W (tungsten) (space group Im-3m, No. 229); r2SCAN (remark: not checked against measurements); area-normalised bulk conductance in the ballistic limit ([111] direction, 300 K) 0.834 ×10¹⁵ S/m²
ZrN (zirconium mononitride) (space group Fm-3m, No. 225); RPBE on rescaled r²SCAN geometries (remark: not checked against measurements); area-normalised bulk conductance in the ballistic limit ([100] direction, 300 K) 1.03 ×10¹⁵ S/m²
Rh (space group Fm-3m); RPBE on rescaled r²SCAN geometries (remark: not checked against measurements); area-normalised bulk conductance in the ballistic limit ([011] direction, 300 K) 2.26 ×10¹⁵ S/m²
Pt (platinum) (space group Fm-3m, No. 225); PBEsol + non-self-consistent spin-orbit coupling (remark: not checked against measurements); area-normalised bulk conductance in the ballistic limit ([1-21] direction, 300 K) 1.77 ×10¹⁵ S/m²